DFT results

Calculations on Cr_C in 3C-SiC (charge +2, 2 unpaired electrons, Cr relaxed off the site, like an interstitial beside a vacancy, no free-carrier scattering, 1e20 defects/cm³) with r²SCAN + T-matrix and Boltzmann transport (remark: this method missed its lab check on dopants that give free carriers; leaves out scattering by the defect's spin or reorientation; may not be converged in the phonon mesh; rough, as a distortion around the defect is nearly unstable; the force constants are rough) yield a lattice thermal conductivity at 300 K (with only the defect's mass change) of 288 W/(m K).
Calculations on Ce on Ga's site in β-Ga2O3 (space group C2/m) (octahedral Ga site, charge +1, no free-carrier scattering, 1e20 defects/cm³, averaged over directions) with HSE06 (partly with r²SCAN force constants) + T-matrix and Boltzmann transport (remark: the same calculation in r2SCAN missed its lab check on dopants that give free carriers; the defect's scattering is probably a little low) yield a lattice thermal conductivity at 300 K (free paths limited by boundaries to 20 nm) of 4.78 W/(m K), a lattice thermal conductivity at 300 K (free paths limited by boundaries to 100 nm) of 6.91 W/(m K) and a lattice thermal conductivity at 300 K (free paths limited by boundaries to 1000 nm) of 9.72 W/(m K).
With PBEsol (partly with r²SCAN force constants) + T-matrix and Boltzmann transport, we obtain for Zr_Al in corundum (Al2O3) (neutral, 1 unpaired electron, 1e20 defects/cm³, averaged over directions) (remark: the same calculation in r2SCAN missed its lab check; leaves out scattering by the defect's spin or reorientation; sensitive to a small gap between the defect's levels) a lattice thermal conductivity at 300 K (with only the defect's mass change) of 29.8 W/(m K) and a lattice thermal conductivity at 300 K (with only the defect's force-constant change) of 28.2 W/(m K).
With HSE06 (partly with r²SCAN force constants) + T-matrix and Boltzmann transport, we obtain for Zn_i in MgO (neutral, 1e20 defects/cm³) (remark: the same calculation in r2SCAN missed its lab check) a lattice thermal conductivity at 300 K (free paths limited by boundaries to 20 nm) of 13.2 W/(m K), a lattice thermal conductivity at 300 K (free paths limited by boundaries to 100 nm) of 18.3 W/(m K) and a lattice thermal conductivity at 300 K (free paths limited by boundaries to 1000 nm) of 23.3 W/(m K).
With HSE06 (partly with r²SCAN force constants) + T-matrix and Boltzmann transport, we obtain for Pt_Zn in ZnO (neutral, 2 unpaired electrons, Pt relaxed off the site, 1e20 defects/cm³, averaged over directions) (remark: the same calculation in r2SCAN missed its lab check; leaves out scattering by the defect's spin or reorientation) a lattice thermal conductivity at 300 K (with only the defect's mass change) of 33.4 W/(m K) and a lattice thermal conductivity at 300 K (with only the defect's force-constant change) of 32.5 W/(m K).
Calculations on Rh_Si in zinc-blende Ge0.5Si0.5 (space group F-43m, no. 216) (ordered model, neutral, 1 unpaired electron) with r²SCAN + T-matrix and Boltzmann transport (remark: this method missed its lab check; leaves out scattering by the defect's spin or reorientation; rough, as it's largely extrapolated to long waves; rough, as its electronic state depends on the k-points; the real, disordered material conducts heat much less well) yield a lattice thermal conductivity at 300 K (1e21 defects/cm³) of 8.13 W/(m K).
With PBEsol (partly with r²SCAN force constants) + T-matrix and Boltzmann transport, we obtain for Sc on In's site in bixbyite In2O3 (space group Ia-3) (C2-symmetric In site, charge +2, no free-carrier scattering, 1e20 defects/cm³) (remark: the same calculation in r2SCAN missed its lab check on dopants that give free carriers; the defect's scattering is probably a little low) a lattice thermal conductivity at 300 K (with only the defect's force-constant change) of 11.3 W/(m K).
With HSE06 (partly with r²SCAN force constants) + T-matrix and Boltzmann transport, we obtain for As_O in rutile SnO2 (space group P4_2/mnm, no. 136) (charge +3, As relaxed off the site, like an interstitial beside a vacancy, no free-carrier scattering, 1e20 defects/cm³, averaged over directions) (remark: the same calculation in r2SCAN missed its lab check on dopants that give free carriers) a lattice thermal conductivity at 300 K (with only the defect's mass change) of 43.1 W/(m K).
Calculations on Se on N's site in beta-Si3N4 (space group P63/m) (2c (on the threefold axis) N site, charge -1, no free-carrier scattering, 1e20 defects/cm³, averaged over directions) with r²SCAN + T-matrix and Boltzmann transport (remark: this method missed its lab check on dopants that give free carriers; may not be converged in the phonon mesh; this method makes the pure crystal's conductivity far too high) yield a lattice thermal conductivity at 300 K (with only the defect's mass change) of 110 W/(m K).
Calculations on Ge_Ga in ZnInGaO4 (space group R3m, no. 160) (ordered model, charge +1, no free-carrier scattering, 1e20 defects/cm³) with HSE06 (partly with r²SCAN force constants) + T-matrix and Boltzmann transport (remark: the same calculation in r2SCAN missed its lab check on dopants that give free carriers; the defect's scattering is probably a little low; the real, disordered material conducts heat much less well) yield a lattice thermal conductivity at 300 K (along c) of 17.5 W/(m K).
With HSE06 (partly with r²SCAN force constants) + T-matrix and Boltzmann transport, we obtain for Na_i in GaN (charge +1, no free-carrier scattering, 1e20 defects/cm³, averaged over directions) (remark: the same calculation in r2SCAN missed its lab check on dopants that give free carriers; the defect's scattering is probably a little low) a lattice thermal conductivity at 300 K (free paths limited by boundaries to 20 nm) of 15.7 W/(m K), a lattice thermal conductivity at 300 K (free paths limited by boundaries to 100 nm) of 34.4 W/(m K) and a lattice thermal conductivity at 300 K (free paths limited by boundaries to 1000 nm) of 74.6 W/(m K).
With PBEsol (partly with r²SCAN force constants) + T-matrix and Boltzmann transport, we obtain for Ni_i in monoclinic ZrO2 (space group P2_1/c, no. 14) (charge +2, no free-carrier scattering, 1e20 defects/cm³, averaged over directions) (remark: the same calculation in r2SCAN missed its lab check on dopants that give free carriers; the defect's scattering is probably a little low; the host's anharmonic force constants fit less well than usual) a lattice thermal conductivity at 300 K (with only the defect's force-constant change, as if it had no mass) of 9.60 W/(m K).